{"formula": "BaNiN", "sg": "Cmcm", "xc": "r²SCAN", "largest atomic moment [μB]": 0.49, "magnetisation [T]": 0.00, "size of the spin polarisation at Fermi level [%]": 0.0, "lead of parallel spins over the best other order [meV per magnetic atom]": -27}
{"formula": "Ba1 Cd2 Ge2", "sg": "I4/mmm", "xc": "the RPA on formation and cohesion (on PBEsol's orbitals)", "formation energy by the RPA [eV per atom]": -0.39, "cohesive energy by the RPA [eV per atom]": 2.58}
{"formula": "Cr3 Ga1 Mo1 Se8", "sg": "Cm", "xc": "PBE", "formation energy [eV/atom]": -0.53}
{"formula": "B1 F6 Tl3", "sg": "P-421m", "xc": "r²SCAN", "computed least direct gap [eV]": 3.61}
{"formula": "Ag4 As2 Sr1", "sg": "R-3m", "xc": "PBE", "formation energy [eV/atom]": -0.32}
{"formula": "Bi1 Ca1 Cl1 O2", "sg": "I4mm", "xc": "r2SCAN+rVV10", "density [g/cm³]": 5.78, "energy above competing phases [meV/atom]": 20, "cohesive energy [eV/atom]": 4.60}
{"formula": "Lu4 O11 P2", "sg": "P1", "xc": "PBE", "density [g/cm³]": 7.71, "energy above competing phases [meV/atom]": 156, "cohesive energy [eV/atom]": 6.38}
{"formula": "F6 Na3 Zr1", "sg": "C2/m", "xc": "r²SCAN", "largest atomic moment [μB]": 0.34, "magnetisation [T]": 0.00, "lead of parallel spins over the best other order [meV per magnetic atom]": -8}